Within GGA-PBEsol, the neutral H interstitial in CoCN₂ (P6₃/mmc, no. 194) (32-atom host supercell) is found to have an average DOS within approximately ±0.4 eV of the Fermi level of 0.414 states/eV per atom, a near-EF spin polarization of -3.17 %, a total spin magnetic moment of the cell of 0.600 μB and a largest atomic spin magnetic moment of 0.571 μB.
The neutral C interstitial in YZr₃N₄ (Pm3̄m, no. 221) (32-atom host supercell) was studied in v2-sregTM, where its average DOS within approximately ±0.4 eV of the Fermi level equals 0.257 states/eV per atom.